Calculations on tetragonal W2Ag2CuAl3 in P4mm, tetragonal with LDA yield a calculated energy band gap of 0.00 eV. With HSE06, we obtain for Zn2CdHgS3Se in Pm (+2.4% biaxial strain in the (001) plane, other dimensions held) a mean nearest-neighbor separation of 2.460 Å, a shortest bond length from Cd to its first coordination sphere of 2.587 Å and a distance from Cd to its farthest first-shell neighbor of 2.610 Å.